Computed values

crystal, case, theory, remark, work function φ [eV]
IrO2, "free-standing 2D crystal, two layers, turned 180°, O over a deeper O", LDA, doubtful, 6.51